Simulation summary

Q: What does PBE give for ilmenite-type sodium niobate?
A: The energy difference ΔE with respect to the R3c phase is -12.03 meV/atom.

Q: What does LDA give for orthorhombic LiTaO3 (lithium tantalate) in Cmcm, orthorhombic (remark: doubtful: it includes the strain energy of another functional's geometry)?
A: The energy difference ΔE with respect to the R3c phase is 222.4 meV/atom.

Q: What does PBEsol give for tetragonal BiScO3 (bismuth scandate) in P4mm, tetragonal (remark: doubtful: it includes the strain energy of another functional's geometry)?
A: The energy difference ΔE with respect to the R3c phase is 89.24 meV/atom.

Task: estimate the PBE result for ilmenite-type zinc metastannate in R-3, rhombohedral.
Answer: energy difference ΔE with respect to the R3c phase 13.33 meV/atom

Q: What does PBE give for BiAlO3 in R3m (remark: doubtful: it includes the strain energy of another functional's geometry)?
A: The energy difference ΔE with respect to the R3c phase is 7.34 meV/atom.

Q: What does LDA (VWN) give for perovskite zinc metagermanate in Pnma, orthorhombic (remark: doubtful: it includes the strain energy of another functional's geometry)?
A: The energy difference ΔE with respect to the R3c phase is 19.46 meV/atom.

Q: What does PBE+U give for TiRuO3 in R-3?
A: The energy difference ΔE with respect to the R3c phase is 111.8 meV/atom.

Task: estimate the SCAN result for tetragonal LiNbO3 (lithium niobate) in P4/mbm, tetragonal.
Answer: energy difference ΔE with respect to the R3c phase 126.2 meV/atom